DFT results

Within RPBE, the fcc Cu Σ7(111) twist GB with a solute Co atom (1 solute atom per 1.16 nm²) (remark: the same calculation in r2SCAN missed its lab check) is found to have a segregation energy from a substitutional site in bulk Cu (negative if bound) (most stable site) of 0.00 eV.